First-principles data

## Nb (space group No. 229), impurity-diffusion jump of one magnesium atom into a neighboring niobium vacancy, jump vector (0.5, 0.5, 0.5) in fractional coordinates, jump length 2.86 Å
LAK + a wind-force scattering model results
remark: the same calculation in r2SCAN missed its lab check; its sign is often wrong in transition metals
wind effective valence times resistivity, K, with the current parallel to the atomic jump (negative sign for a wind force along the electron flow): 53 micro-ohm cm

## CaSi2 (space group R-3m), jump of one host Si atom into a neighboring Si vacancy, 2.43 Å jump with fractional vector -0.33, 0.33, -0.03, from the 6c Si site whose nearest neighbor is Si at 2.43 Å to an equivalent one
LAK + a wind-force scattering model results
remark: the same calculation in r2SCAN missed its lab check; the scattering model may not suit this case; may be far off, as the crystal has few carriers
wind effective valence times resistivity, K, with the current parallel to the atomic jump (negative sign for a wind force along the electron flow): -193 micro-ohm cm

## Cu2Al3 (space group No. 164), migration of a lattice Al atom into a neighboring V_Al site, Al(1a) → Al(2d) jump, d = 2.94 Å, fractional displacement (0.33, 0.67, 0.35)
r2SCAN + a wind-force scattering model results
remark: this method missed its lab check; the calculated sign isn't robust
wind effective valence times resistivity, K, with the current parallel to the atomic jump (negative sign for a wind force along the electron flow): -15 micro-ohm cm
electron-wind coefficient K = Z*_wind ρ for current along c (negative for a push along the electron flow): -4 micro-ohm cm
electron-wind parameter K, effective wind charge number multiplied by resistivity, current in the basal plane perpendicular to c (negative sign: push along the electron flow): -22 micro-ohm cm

## Al5W (space group No. 182), migration of a lattice Al atom into a neighboring V_Al site, Al(6g) → equivalent site, jump length 2.79 Å, fractional displacement (0.33, 0.66, 0)
PBEsol + a wind-force scattering model results
remark: the same calculation in r2SCAN missed its lab check; the scattering model may not suit this case; its sign is often wrong in transition metals
wind effective valence times resistivity, K, with the current parallel to the atomic jump (negative sign for a wind force along the electron flow): -29 micro-ohm cm

## Al3Ta (space group No. 139), migration of a lattice Ta atom into a neighboring V_Ta site, tetragonal D0_22 cell, hop length 3.84 Å, hop vector (0, -1, 0) in units of the lattice vectors a, b, c
RPBE + a wind-force scattering model results
remark: the same calculation in r2SCAN missed its lab check; the scattering model may not suit this case; may be far off, as the crystal has few carriers; another atom leaves its site on the way; its sign is often wrong in transition metals
wind effective valence times resistivity, K, with the current parallel to the atomic jump (negative sign for a wind force along the electron flow): -592 micro-ohm cm

## Cu (space group Fm-3m), jump of one solute Ga atom into a neighboring Cu vacancy, 2.53 Å jump with fractional vector 0, 0.5, 0.5
PBEsol + a wind-force scattering model results
remark: the same calculation in r2SCAN missed its lab check
wind effective valence times resistivity, K, with the current parallel to the atomic jump (negative sign for a wind force along the electron flow): -151 micro-ohm cm

## Ru (space group No. 194), impurity-diffusion jump of one antimony atom into a neighboring ruthenium vacancy, jump vector (0.33, 0.67, 0.5) in fractional coordinates, jump length 2.64 Å
r2SCAN + a wind-force scattering model results
remark: this method missed its lab check; its sign is often wrong in transition metals
wind effective valence times resistivity, K, with the current parallel to the atomic jump (negative sign for a wind force along the electron flow): 110 micro-ohm cm
electron-wind coefficient K = Z*_wind ρ for current along c (negative for a push along the electron flow): 128 micro-ohm cm
electron-wind parameter K, effective wind charge number multiplied by resistivity, current in the basal plane perpendicular to c (negative sign: push along the electron flow): 75 micro-ohm cm

## PdSi (space group Pnma), jump of one host Si atom into a neighboring Si vacancy, 3.61 Å jump with fractional vector 0.15, -0.5, -0.5
PBEsol + a wind-force scattering model results
remark: the same calculation in r2SCAN missed its lab check; its sign is often wrong in transition metals
wind effective valence times resistivity, K, with the current parallel to the atomic jump (negative sign for a wind force along the electron flow): -110 micro-ohm cm

## Al3Ni (space group No. 62), migration of a lattice Ni atom into a neighboring V_Ni site, jump vector (0.5, 0, -0.39) in fractional coordinates, jump length 3.77 Å
LAK + a wind-force scattering model results
remark: the same calculation in r2SCAN missed its lab check; its sign is often wrong in transition metals; the jump passes through an intermediate minimum
wind effective valence times resistivity, K, with the current parallel to the atomic jump (negative sign for a wind force along the electron flow): -266 micro-ohm cm

## Al2La (space group Fd-3m), jump of one host La atom into a neighboring La vacancy, 3.52 Å jump with fractional vector 0.25, 0.25, 0.25
r2SCAN + a wind-force scattering model results
remark: this method missed its lab check; its sign is often wrong in transition metals
wind effective valence times resistivity, K, with the current parallel to the atomic jump (negative sign for a wind force along the electron flow): -172 micro-ohm cm

## Ir (space group Fm-3m), jump of one solute Al atom into a neighboring Ir vacancy, 2.72 Å jump with fractional vector 0, 0.5, 0.5
LAK + a wind-force scattering model results
remark: the same calculation in r2SCAN missed its lab check; its sign is often wrong in transition metals
wind effective valence times resistivity, K, with the current parallel to the atomic jump (negative sign for a wind force along the electron flow): 47 micro-ohm cm

## Os2Al3 (space group No. 139), migration of a lattice Al atom into a neighboring V_Al site, Al vacancy-mediated jump 2a→4e of the atom, jump length 2.78 Å, Δ(x, y, z) = (0, 0, 0.2) in units of the lattice vectors
PBEsol + a wind-force scattering model results
remark: the same calculation in r2SCAN missed its lab check; its sign is often wrong in transition metals
wind effective valence times resistivity, K, with the current parallel to the atomic jump (negative sign for a wind force along the electron flow): -110 micro-ohm cm

## NbSi2 (space group No. 180), migration of a lattice Si atom into a neighboring V_Si site, jump vector (0.32, 0.16, 0.33) in fractional coordinates, jump length 2.56 Å
r2SCAN + a wind-force scattering model results
remark: this method missed its lab check; its sign is often wrong in transition metals
wind effective valence times resistivity, K, with the current parallel to the atomic jump (negative sign for a wind force along the electron flow): -87 micro-ohm cm
electron-wind coefficient K = Z*_wind ρ for current along c (negative for a push along the electron flow): -62 micro-ohm cm
electron-wind parameter K, effective wind charge number multiplied by resistivity, current in the basal plane perpendicular to c (negative sign: push along the electron flow): -159 micro-ohm cm

## ScSi (space group No. 63), migration of a lattice Si atom into a neighboring V_Si site, jump vector (0, 0, -1) in fractional coordinates, jump length 3.67 Å
r2SCAN + a wind-force scattering model results
remark: this method missed its lab check; not relaxed in its magnetic state; its sign is often wrong in transition metals
wind effective valence times resistivity, K, with the current parallel to the atomic jump (negative sign for a wind force along the electron flow): -243 micro-ohm cm

## Al3Nb (space group I4/mmm), jump of one host Al atom into a neighboring Al vacancy, 2.71 Å jump with fractional vector -0.5, 0.5, 0, from the 4d Al site to an equivalent one, D022 structure
PBEsol + a wind-force scattering model results
remark: the same calculation in r2SCAN missed its lab check; the scattering model may not suit this case; may be far off, as the crystal has few carriers; its sign is often wrong in transition metals
wind effective valence times resistivity, K, with the current parallel to the atomic jump (negative sign for a wind force along the electron flow): -101 micro-ohm cm

## Al6Re (space group No. 63), migration of a lattice Al atom into a neighboring V_Al site, migration path within the Al 8e sublattice, length 2.66 Å, fractional vector [0.35, 0, 0]
PBEsol + a wind-force scattering model results
remark: the same calculation in r2SCAN missed its lab check; its sign is often wrong in transition metals
wind effective valence times resistivity, K, with the current parallel to the atomic jump (negative sign for a wind force along the electron flow): 53 micro-ohm cm